DFT results

| Compound | Space group | System | Method | Remark | Result | experimental value |
|---|---|---|---|---|---|---|
| Hf2O3Se | P4/nmm | - | r²SCAN+rVV10 | - | density 10.56 g/cm³; energy above competing phases 75 meV/atom; cohesive energy 7.31 eV/atom | - |
| Ca6Sc15Th2HfO32 | Pm | neutral O monovacancy (V_{O}) | DFT (r2SCAN) | - | change of the net moment by a vacancy 0.00 μB | - |
| Mg3Ga3N5 | P2/m | - | hybrid DFT (HSE06) | - | calculated band gap with spin-orbit coupling 2.36 eV; energy above competing phases 38 meV/atom | - |
| RhZnAl2 | P63/mmc | - | DFT (r2SCAN) | - | density 6.10 g/cm³; energy above competing phases 71 meV/atom; cohesive energy 4.11 eV/atom; states at Fermi level 0.27 per eV per atom | - |
| KPa2ScP4 | R-3m | - | DFT (r2SCAN) | - | volume 23.9 Å³ per atom | - |
| KCr2Te4 | R-3m | - | r²SCAN+rVV10 | - | bulk modulus 40 GPa | - |
| Ag3SbSe2S2 | C2 | - | hybrid DFT (HSE06) | - | calculated band gap 1.08 eV | - |
| Ta3Sb5O16 | P-1 | - | DFT-PBEsol | - | magnetic moment 0.00 μB per atom | - |
| Rb2As2P | Fmmm | - | hybrid DFT (HSE06) | - | calculated band gap 1.02 eV | - |
| Co2Rh | Cmcm | (310) face | DFT (r2SCAN) | - | work function 4.72 eV | - |
| α-BBO (BaB2O4) | - | - | DFT (r2SCAN) | - | bulk modulus 46 GPa | BaB2O4 (β, R3): bulk modulus = 60.6 GPa |
| LiB6N4 | P-3m1 | - | DFT (r2SCAN) | - | formation energy -0.88 eV per atom | - |
| AuHf15O32 | P1 | - | DFT (r2SCAN) | - | magnetic moment 0.00 μB per atom | - |
| Pb3Ti2O7 | Cmc21 | - | r²SCAN+rVV10 | - | volume 13.6 Å³ per atom | - |
| Ca2PdAu | Fm-3m | (110) face | the study of adsorption in BEEF-vdW (on RPBE's structures) | - | spread of the adsorption energy of H over BEEF-vdW's ensemble 0.07 eV; spread of the adsorption energy of CO over BEEF-vdW's ensemble 0.13 eV; spread of the adsorption energy of H less that of CO over BEEF-vdW's ensemble 0.09 eV | - |
| TiSi39C40 | Pm | (010) surface | DFT (r2SCAN) | on the SiC side of (010), C next to Si, H to C | energy of CH4's fragments side by side in r2SCAN -1.87 eV | - |